Calculated properties

According to r2SCAN+rVV10, Nb on Mo's site beside P on S's site in free-standing monolayer 2H-MoS2 (remark: depends on the cell's size; the carrier is lower when delocalised; such values missed their lab check) has a (+/0) charge transition level above the VBM of -0.34 eV, a (+/0) charge transition level below the CBM of 2.11 eV and an absolute (+1/0) transition level (vacuum level = 0) of -6.50 eV.
According to r2SCAN + one-dimensional multiphonon theory with HSE06 coupling, the V_C-Al_Si complex in 4H-silicon carbide in P63mc, no. 186 (hexagonal (h) C site and quasicubic (k) Si site, spin moment 0 μB (q = +1) and 1 μB (q = 0), metastable at q = +1) (remark: from an extrapolated curve; other routes probably dominate; such values missed their lab check badly, and real capture can be far faster) has a σn (direct multiphonon, 300 K, q = +1) of 7.9e-16 cm².
According to r2SCAN with semicore states, a Zn atom (bonded to 5 O at 1.97 to 2.44 Å) in amorphous Ga-Zn-O with Ga:Zn = 1:5 (sample 7, generated by quenching, no defect introduced) (remark: such values missed their lab check; a learned potential made the glass) has a ⁶⁷Zn C_Q of 7.0 MHz.
According to r2SCAN on HSE06 geometries, the point defect In_Sn in rutile stannic oxide in P42/mnm, no. 136 (charge +1, spin 1, about C2v symmetry, nucleus: Sn with 6 O at 2.00 to 2.17 Å, 2.17 Å from the atom with the most spin, mean of 2 alike) has a site spin magnetisation (Voronoi-cell integration) of -0.007 electrons.
According to r2SCAN, a Ga atom (bonded to 4 O; 3.41 Å from the defect) at an O vacancy (charge 0; the missing O was bonded to 1 Ga and 2 Zn; nearest metals Zn at 1.3 Å, Ga at 1.6 Å, Zn at 2.2 Å, Zn at 3.4 Å and Ga at 3.4 Å) in amorphous Ga-Zn-O with Ga:Zn = 1:2 (remark: such values missed their lab check; a learned potential made the glass) has a ⁷¹Ga NMR quadrupolar coupling parameter C_Q of -10.6 MHz and a ηQ of 0.82.
According to r2SCAN ΔSCF on HSE06 geometries, an N atom (bonded to 3 Si at 1.73 to 1.85 Å; 2.6 Å from the defect's centre; 1.1 Å into the amorphous Si3N4 from the interface) at an O vacancy (charge 0; 0.4 Å into the amorphous SiO2 from the interface) in a stack of SiO2-covered Si3N4 (remark: atoms' shifts narrowly missed their lab check; one small model of the interface) has a N 1s core-level shift relative to the same atom in the defect-free structure of -0.04 eV.
At the PBEsol on HSE06 geometries level, the F_O-F_O complex in ordered Hf0.5Zr0.5O2 in Pc, no. 7 (polar orthorhombic phase, Hf and Zr in alternate (001) planes, charge +1, spin 1/2, on the O site with 1 Hf and 2 Zr at a mean 2.11 Å and the O site with 2 Hf and 1 Zr at a mean 2.11 Å, about C1 symmetry, nucleus: Zr with 7 O at 2.03 to 2.30 Å, 3.47 Å from the atom with the most spin) (remark: not checked against measurements; this charge is never the stable one) shows a ⁹¹Zr quadrupole coupling constant CQ of 22.8 MHz.
At the PW6B95-D3(BJ) on a saddle from the learned potential OrbMol-v2 level, the ligand redistribution RuOF4(g) + GeH4(g) → RuH(O)F3(g) + GeH3F(g) (remark: not checked against measurements; DFT didn't confirm this saddle) shows an electronic energy of the singlet transition state relative to the separated reactants of 23.1 kJ/mol.